crystal, space group, case, method, remark, energy of formation [eV]
LiBC5, "Amm2, no. 38", "neutral C vacancy (site 1 of 3), 28 atoms per supercell, pure elements as reference", PBEsol, doubtful: it includes the strain energy of another functional's geometry, 6.8
LiSr4Mg, "I422, no. 97", "neutral Mg vacancy, 24 atoms per supercell, pure elements as reference", PET-MAD-S 1.6 (machine-learned potential), -, 0.4
ordered BaI0.25Cl1.75, "Pm, no. 6", "neutral Cl vacancy (site 6 of 7), 24 atoms per supercell, pure elements as reference", PET-OMat-S+D3(BJ) (machine-learned potential), -, 4.5
Ti5NbN6, "C2/m, no. 12", "neutral Nb-on-Ti antisite (site 1 of 3), 36 atoms per supercell, pure elements as reference", MACE-MPA-0 (machine-learned potential), -, 1.6
ordered In0.5Ga0.5As, "P1, no. 1", "neutral In-on-Ga antisite (site 1 of 3), 24 atoms per supercell, pure elements as reference", LAK, doubtful: it includes the strain energy of another functional's geometry, 0.3
NbW2MoS8, "Pmm2, no. 25", "neutral S-on-W antisite (site 1 of 2), 24 atoms per supercell, pure elements as reference", r2SCAN+D3(BJ), -, 4.9
ordered GeS0.25Se0.5Te0.25, "Pm, no. 6", "neutral Te vacancy, 32 atoms per supercell, pure elements as reference", LDA, doubtful: it includes the strain energy of another functional's geometry, 2.0
W3S5Te, -, "neutral W vacancy (next to 6 S) in a sheet, 27 atoms per supercell, pure elements as reference", PBE, doubtful, 6.4
beta-indium(II) selenide, "P63/mmc, no. 194", "neutral Se vacancy, In-rich limit, 32-atom supercell", PBE+D3, doubtful: it includes the strain energy of another functional's geometry, 1.2
yttrium disilicide, "P6/mmm, no. 191", "neutral Y vacancy, Y-rich limit, 24-atom supercell", PW91, doubtful: it includes the strain energy of another functional's geometry, 3.0
ordered In0.5Ga1.5O3, "Cm, no. 8", "neutral O vacancy (site 1 of 6), 30 atoms per supercell, pure elements as reference", RPBE, doubtful: it includes the strain energy of another functional's geometry, 3.6
Pd6ZnPb, "P4/mmm, no. 123", "neutral Pd-on-Pb antisite, 32 atoms per supercell, pure elements as reference", r2SCAN, -, 1.0
Mg5ZnO6, "P-6m2, no. 187", "neutral O vacancy (site 1 of 4), 36 atoms per supercell, pure elements as reference", revTPSS, doubtful: it includes the strain energy of another functional's geometry, 6.4
strontium dibromide, "Pnma, no. 62", "neutral Br vacancy (3-fold site), Br-rich limit, 24-atom supercell", RPBE, doubtful: it includes the strain energy of another functional's geometry, 5.0
LiAlAs2O7, C2, "neutral O vacancy (next to 1 Al, 1 As and 1 Li), 33-atom cell, from the pure elements", LDA, doubtful: it includes the strain energy of another functional's geometry, 2.6
stishovite (silicon dioxide), -, "neutral interstitial Li, Si-rich limit, 24-atom supercell", PBEsol, -, 4.8
ordered Rb0.5K0.5H, "R-3m, no. 166", "neutral Rb vacancy, 28 atoms per supercell, pure elements as reference", PET-OMat-S (machine-learned potential), -, 1.8
ordered Zr0.5Ti0.5H, "P-4m2, no. 115", "neutral Zr vacancy, 32 atoms per supercell, pure elements as reference", LDA, doubtful: it includes the strain energy of another functional's geometry, 3.3
B2 RuAl, Pm-3m, "neutral Al vacancy, 32-atom cell, Al-rich", PBEsol, -, 4.6
Pt3PdGe2Si2, Pm, "neutral Ge vacancy (next to 1 Pd, 5 Pt and 2 Si), 32-atom cell, from the pure elements", r2SCAN, doubtful: it includes the strain energy of another functional's geometry, 0.6
Ge3Si, P3m1, "neutral Ge interstitial, 32-atom cell, Ge-rich", LDA, "doubtful: the cell, or its vacuum, may be too small for this result", 3.1
Ge2As2Te5, P-3m1, "neutral Ge vacancy, 36-atom cell, from the pure elements", SevenNet-0 (machine-learned potential), doubtful: it includes the strain energy of another functional's geometry, 0.4
zinc-blende InSb, F-43m, "neutral In vacancy, 32-atom cell, In-rich", PBE, -, 2.4
InGaAl2O6, Cm, "neutral In-on-Al antisite (site 2 of 2), 30-atom cell, from the pure elements", r2SCAN+D4, doubtful: it includes the strain energy of another functional's geometry, 4.5
IrCo3Si4, "R3, no. 146", "neutral Si vacancy (next to 5 Co, 2 Ir and 6 Si), 32 atoms per supercell, pure elements as reference", MACE-MPA-0 (machine-learned potential), -, 1.6
Ga2BiSe4, "P4/nnc, no. 126", "neutral Ga vacancy (site 1 of 2), 28 atoms per supercell, pure elements as reference", PBEsol, -, 3.9
TaMo3, "R-3m, no. 166", "neutral Ta vacancy, Ta-rich limit, 32-atom supercell", PBEsol, -, 4.1
Ge2Y2Te5, "P-3m1, no. 164", "neutral Te vacancy (next to 3 Y), 36 atoms per supercell, pure elements as reference", WC, doubtful: it includes the strain energy of another functional's geometry, 3.3
shandite-type Co3In2S2, -, "neutral interstitial H, 28 atoms per supercell, pure elements as reference", PBEsol, -, 0.0
Hf3ZrO8, I-42m, "neutral Zr-on-Hf antisite (site 1 of 2), 24-atom cell, from the pure elements", SevenNet-l3i5 (machine-learned potential), -, 0.6
wurtzite ZnO, P63mc, "neutral O interstitial, 36-atom cell, O-rich", revPBE, doubtful: it includes the strain energy of another functional's geometry, 2.7
Sr3Mg3N4, P2/m, "neutral Mg vacancy (10-fold site), 30-atom cell, from the pure elements", r2SCAN, doubtful: it includes the strain energy of another functional's geometry, 3.9